First-principles data

When Al4Ga4SeSTe10 (space group P1, no. 1) is calculated with PBEsol, the ΔH_mix relative to Al2Ga2STe5 (Cm) and Al2Ga2SeTe5 (Cm) is -0.325 meV/atom.